At the DFT (LDA) level, trigonal Ga3InTe3Se (P3m1) shows a formation energy per atom of -0.4 eV per atom. At the DFT (PBEsol) level, tetragonal HgRhZr2 (P4/mmm) shows a formation energy per atom of -0.5 eV per atom. At the PBEsol+D3 level, cubic ordered Mg0.25Cd0.75O (P-43m) shows a formation energy per atom of -1.5 eV per atom. According to hybrid DFT (HSE06), Li3PS4 (P-43m) has a formation energy per atom of -1.1 eV per atom. According to hybrid DFT (HSE06), cubic ordered LiMg0.5Cd0.5 (Fm-3m) has a formation energy per atom of -0.2 eV per atom. At the MACE-MPA-0 (machine-learned potential) level, monoclinic NiCdSrK2S4 (Cm) shows a formation energy per atom of -1.0 eV per atom. According to r²SCAN+rVV10, ZrVS3Te (P3m1) has a formation energy per atom of -1.2 eV per atom. According to SCAN, Na2LiGaI4 (I4/mmm) has a formation energy per atom of -1.3 eV per atom.